Calculated properties

r2SCAN+rVV10 gives Zr₃Zn₅ [Cmcm] a magnetic moment per atom of 0.00 μ_B/atom.